DFT results

[r2SCAN meta-GGA] CsPaO3 [Pm-3m]: bulk modulus = 142 GPa
[a model fitted to full electron-phonon transport (PBEsol, on bands fitted to HSE06's)] TbVO4 [I41/amd]: p-type PF_max (averaged over directions, model fitted to full electron-phonon matrix elements) = 3.1 μW/(cm K²)
[r2SCAN meta-GGA] Ti4N3 [Pm-3m]: formation enthalpy = -1.7 eV per atom
[phonons at Γ and the response to a field (r2SCAN+rVV10)] RhIrS3 [Pca21], temperature: 600, bands: hse06, carriers: electrons, doping: 19: static dielectric constant εs (AMSET input) = 19.9, effective polar-mode energy Epo = 30 meV
[r2SCAN+D4] Ga3SiTe2 [R3m]: volumetric mass density = 5.02 g/cm^3, E_compound − E_competing phases = 106 meV/atom, total DOS at the Fermi energy = 0.25 per eV per atom
[r2SCAN+rVV10] Tm5S7 [C2/m]: formation enthalpy = -2.4 eV per atom
[r2SCAN meta-GGA] Be2SiO4 [Pc]: G-modulus = 98 GPa, elastic modulus (E) = 239 GPa; vs experiment: Be2SiO4 (phenacite, R-3): shear modulus = 98.9 GPa (single crystal, 298 K, isotropic average)
[anisotropic Eliashberg theory in r2SCAN] Nb4C3O2 [R-3m]: r2SCAN superconducting critical temperature from the anisotropic Eliashberg equations = 28.6 K
[r2SCAN+rVV10] YBi2O4Cl [P4/mmm]: G-modulus = 45 GPa, elastic modulus (E) = 113 GPa
[r2SCAN meta-GGA] BaRu2O6 [P-31m]: mean atomic volume = 15 Å3/atom
[Boltzmann equation in r2SCAN] Ag2MgSiTe4 [I-42m], temperature: 300: BTE-calculated mean phonon thermal conductivity κph at 300 K using the r²SCAN functional = 1.16 W/m-K, lattice contribution to the thermal conductivity along the least conducting axis at 300 K, calculated by solving the BTE with the r²SCAN functional = 0.91 W/m-K, κL anisotropy (max/min) at 300 K from the r²SCAN phonon BTE = 1.41, mode-averaged phonon linewidth normalized by frequency at 300 K with the r2SCAN meta-GGA = 3.9 %, off-diagonal fraction κOD/κL at 300 K (BTE, r2SCAN) = 7.94 %
[r2SCAN meta-GGA] CrRh3 [P6_3/mmc]: largest local moment = 2.55 Bohr magnetons, spontaneous magnetization = 0.00 T, abs(P(EF)) = 0.00 %, energy by which FM order is favored over the best competing order = -29 meV per magnetic atom
[r2SCAN, harmonic] BaS7 [C2], element: Ba: lowest optical phonon frequency ω_opt(Γ) in r2SCAN (< 0 if imaginary) = 47 cm-1, ω_max(Γ) (r2SCAN, no LO-TO splitting) = 475 cm-1, minimum r2SCAN phonon frequency at cell-doubling zone-boundary points (negative if imaginary) = 17 cm-1, frequency of the most unstable phonon mode from r2SCAN (negative, or 0 if all modes are stable) = 0 cm-1, max. phonon freq. (r2SCAN) = 476 cm-1, mean phonon wavenumber at the r²SCAN level = 207 cm-1
[r2SCAN meta-GGA] Sn3W2O9 [P21/c]: volumetric mass density = 5.36 g/cm^3, E_compound − E_competing phases = 63 meV/atom, energy of cohesion = 5.54 eV per atom
[r2SCAN+U] CaBiFeTiO6 [R3]: computed energy band gap = 2.3 eV
[r2SCAN meta-GGA] CaMgPd2 [Fm-3m], (311) face: specific surface energy = 1.0 J/m^2
[r2SCAN+U] La4Ni2ZrTiO12 [P-1]: lowest optical phonon frequency = 82 cm-1
[linear response in r2SCAN] Ti4SiC3 [P63/mmc]: EPC constant λ calculated with r2SCAN = 0.49
[r2SCAN+U+rVV10] LiCuCl4 [P2_1/c]: formation enthalpy = -1.0 eV per atom
[r2SCAN meta-GGA] monoclinic Dy2O3 [C2/m]: volumetric mass density = 9.04 g/cm^3, E_compound − E_competing phases = 29 meV/atom; vs experiment: Dy2O3 (Ia-3): density = 8.16 g/cm³
[HSEsol] Tc2GaAlGeSi [P4mm]: computed energy band gap = 1.2 eV
[r2SCAN meta-GGA] Cu3Au3Nb2Te8 [R3m], temperature: 300: lattice thermal conductivity along the most conductive direction at 300 K (BTE, r2SCAN) = 2.07 W/m-K, isotopically pure average lattice thermal conductivity at 300 K (r2SCAN, BTE) = 1.99 W/m-K, r2SCAN BTE 4ph share of heat-carrying phonon scattering at T = 300 K = 9.0 %, κ-weighted median phonon MFP (r2SCAN, BTE, 300 K) = 113.9 nm, BTE-calculated LTC along the a axis at 300 K using r2SCAN = 1.94 W/m-K, b-axis κl at T = 300 K obtained by solving the BTE with the r²SCAN functional = 1.94 W/m-K
[r2SCAN meta-GGA] cassiterite (SnO2): average energy of the polar LO modes = 72 meV, high-frequency dielectric constant ε∞ used in the polaron model = 4.12, static dielectric constant ε0 in the Fröhlich polaron model = 11.1
[HSE06, of the electrons alone, at long wavelengths] SrLaZrTaO4N2 [P2_1]: birefringence = 0.116, index of refraction (n) = 2.359
[HSE06 hybrid DFT] Ge2Po3O10 [P-1]: computed energy band gap = 3.6 eV
[r2SCAN meta-GGA] NaLi3Be2F8 [Pmma], (001) face: specific surface energy = 0.3 J/m^2
[HSE06 hybrid DFT] K2CdSiTe2Se2 [Fmm2]: formation enthalpy = -0.8 eV per atom
[DD-r2SCANH with spin-orbit coupling] K3BiTe3 [P2_13]: computed energy band gap = 2.2 eV
[G₀W₀@r2SCAN (with r2SCAN's spin-orbit coupling added)] ZnSi2Te [R3m]: computed lowest direct G₀W₀ quasiparticle gap including SOC = 1.70 eV, computed minimum direct gap minus fundamental gap from G0W0 with spin-orbit coupling = 0.64 eV
[r2SCAN meta-GGA] Hf2TiNbN4 [I-4m2]: mean atomic volume = 11 Å3/atom
[r2SCAN meta-GGA] LiMgZnNb4N7 [R3m]: magnetization M = 0.0 Bohr magnetons per atom
[r2SCAN meta-GGA] Ti3CdC2 [P3m1] (remark: the magnetic order is undecided): magnetization M = 0.0 Bohr magnetons per atom